We ran r²SCAN on Ba2CrF6 (No. 139) and found that its calculated band gap is 0.00 eV.